Simulation summary

When H at the asymmetric 52.2° grain boundary (3 -4 0)/(2 -11 10) (Σ75) in CsCl-type RuAl (lowest arrangement found, 3.0 solute atoms per nm²) is calculated with DFT (PBEsol) (remark: not checked against measurements; a lower structure may exist), the mean energy of segregation per solute atom from its most stable position in bulk RuAl (negative if exothermic) is -0.62 eV.